DFT results

Compound & System & Functional & Remark & Binding energy per atom relative to free atoms (positive = bound) [eV] \\
\hline
Re_4 on clean GaN(10$\bar{1}$0) & lowest-energy structure found, unreacted with the surface & HSE06+D3(BJ)//r2SCAN+rVV10 & the same calculation in r2SCAN+rVV10 missed its lab check & 4.56 \\